Simulation summary

Compound	Space group	Theory	Result
trigonal Pd3P2S8 (palladium thiophosphate)	P-3m1, trigonal	r²SCAN+rVV10	Pd phonon band center 154 1/cm; P phonon band center 402 1/cm; S phonon band center 267 1/cm
rhombohedral In2CrVO6	R3, rhombohedral	r²SCAN+U	In phonon band center 169 1/cm; Cr phonon band center 312 1/cm; V phonon band center 293 1/cm; O phonon band center 440 1/cm
monoclinic CuSeO4 (copper selenate)	P21/m, monoclinic	DFT (r2SCAN)	Cu phonon band center 190 1/cm; Se phonon band center 332 1/cm; O phonon band center 451 1/cm
monoclinic Ba2ZnGeO	P21/m, monoclinic	r²SCAN+rVV10	Ba phonon band center 84 1/cm; Zn phonon band center 153 1/cm; Ge phonon band center 132 1/cm; O phonon band center 246 1/cm
rhombohedral Ba3LaInO6	R-3c, rhombohedral	DFT (r2SCAN)	Ba phonon band center 101 1/cm; La phonon band center 141 1/cm; In phonon band center 171 1/cm; O phonon band center 310 1/cm
TlVO2(SO4)·3H2O	P21	DFT (r2SCAN)	Tl phonon band center 44 1/cm; V phonon band center 362 1/cm; H phonon band center 1681 1/cm; S phonon band center 673 1/cm; O phonon band center 451 1/cm
Heusler Fe2VSi	-	DFT (r2SCAN)	Fe phonon band center 232 1/cm; V phonon band center 258 1/cm; Si phonon band center 328 1/cm
kermesite (antimony oxysulfide)	-	r²SCAN+rVV10	Sb phonon band center 127 1/cm; O phonon band center 414 1/cm; S phonon band center 221 1/cm
NbOBr2	C2	r²SCAN+rVV10	Nb phonon band center 216 1/cm; O phonon band center 388 1/cm; Br phonon band center 131 1/cm
BaSi(BO3)2	R-3	DFT (r2SCAN)	Ba phonon band center 100 1/cm; Si phonon band center 487 1/cm; B phonon band center 916 1/cm; O phonon band center 540 1/cm
monoclinic KH2PO2 (potassium hypophosphite)	C2/c, monoclinic	DFT (r2SCAN)	K phonon band center 124 1/cm; H phonon band center 1360 1/cm; P phonon band center 480 1/cm; O phonon band center 422 1/cm
groatite (NaCaMn2(HPO4)2(PO4))	-	r²SCAN+U	Na phonon band center 156 1/cm; Ca phonon band center 213 1/cm; Mn phonon band center 192 1/cm; H phonon band center 1535 1/cm; P phonon band center 637 1/cm; O phonon band center 501 1/cm